First-principles data

AuAlS2 (P42/m) | LDA (VWN) | calculated smallest direct gap: 3.345 eV